First-principles data

non-crystalline In–Ga–Zn oxide with [In]:[Ga]:[Zn] = 1:1:4, 12 Ga atoms, defect-free, quenched sample 5 | LAK on r²SCAN geometries (remark: such values missed their lab check; a learned potential made the glass) | avg. ⁷¹Ga QCC magnitude (C_Q, all sites): 12.0 MHz
amorphous In-Ga oxide (In:Ga = 2:1), 24 Ga atoms, defect-free, quenched sample 6 | r²SCAN with semicore states (remark: such values missed their lab check; a learned potential made the glass) | avg. ⁷¹Ga QCC magnitude (C_Q, all sites): 18.1 MHz | magnitude of the ⁷¹Ga quadrupole coupling constant C_Q averaged over the 11 atoms with 4 O nearest neighbors: 20.2 MHz | magnitude of the ⁷¹Ga quadrupole coupling constant C_Q averaged over the 12 atoms with 5 O nearest neighbors: 16.3 MHz